DFT results

Q: What does DFT (r2SCAN) give for BaSr$_{2}$CdFe$_{2}$O$_{6}$ (Cm) (remark: doubtful: it includes the strain energy of another functional's geometry)?
A: The energy of mixing from Sr3CdFe2O6 and Ba3CdFe2O6 in the C2/m structure is 11.20 meV/atom.